According to DFT-PBEsol, a (001)-oriented surface of lutetium orthotantalate (P2/c) (5.2 Å film) (remark: doubtful: it includes the strain energy of another functional's geometry) has a surface energy per unit area of 1.34 J/m^2. At the DFT-PBEsol level, a (110)-oriented surface of TiNbRu₂ (P4/mmm) (4.3 Å film) shows a surface energy per unit area of 2.42 J/m^2. According to WC, a (100)-oriented surface of ordered Ge₀.₅Si₀.₅O₂ (Cmmm) (12.3 Å film) (remark: doubtful: it includes the strain energy of another functional's geometry) has a surface energy per unit area of 1.31 J/m^2. According to DFT (LDA), the (11-20) surface of LiAlPI (R3m) (6.3 Å film) (remark: doubtful: the cells may differ in a second way, such as a distortion that only some of them made, so their differences needn't come from the stated change) has a surface energy per unit area of -0.13 J/m^2. At the DFT-r2SCAN level, the (001) surface of rock-salt RbF (Fm-3m) (8.6 Å film) shows a surface energy per unit area of 0.19 J/m^2. At the revPBE level, a (0001)-oriented surface of hcp metallic lithium (20.0 Å film) (remark: doubtful: it includes the strain energy of another functional's geometry) shows a surface energy per unit area of 0.49 J/m^2. According to DFT-r2SCAN, the (11-20) surface of CdZn2S2Se (P3m1) (5.9 Å film) has a surface energy per unit area of 0.40 J/m^2. At the DFT-PBE level, a (001)-oriented surface of HfNbO₄ (I4₁/a) (10.4 Å film) shows a surface energy per unit area of 0.86 J/m^2. At the PET-OMat-S (machine-learned potential) level, the (110) surface of VCoSi (F-43m) (5.7 Å film) shows a surface energy per unit area of 2.50 J/m^2. According to DFT (LDA), a (010)-oriented surface of In₂AlP₂As (Cm) (10.3 Å film) (remark: doubtful: it includes the strain energy of another functional's geometry) has a surface energy per unit area of 0.80 J/m^2. At the PBEsol+D3 level, the (11-20) surface of LaAuO2 (R-3m) (7.8 Å film) shows a surface energy per unit area of 1.10 J/m^2. According to DFT (LDA), the (11-20) surface of GaAlN2 (P3m1) (4.7 Å film) has a surface energy per unit area of 2.43 J/m^2. According to WC, the (001) surface of TaNb2C3 (I4/mmm) (20.2 Å film) (remark: doubtful: it includes the strain energy of another functional's geometry) has a surface energy per unit area of 1.72 J/m^2. At the DFT-r2SCAN level, a (001)-oriented surface of Zr₂Ag (I4/mmm) (11.9 Å film) (remark: doubtful: it includes the strain energy of another functional's geometry) shows a surface energy per unit area of 2.43 J/m^2. According to DFT-PBEsol, a (110)-oriented surface of Ba₂AgSb (Fm3̄m) (8.7 Å film) has a surface energy per unit area of 0.50 J/m^2. At the DFT-PBE level, a (100)-oriented surface of tetragonal zirconium oxide (9.0 Å film) shows a surface energy per unit area of 1.32 J/m^2. Measurements on ZrO2 (tetragonal, P42/nmc) find a mean surface energy of 0.9 J/m² (nanostructure, surface enthalpy, nanocrystalline samples, area from XRD crystallite size, oxide melt solution calorimetry).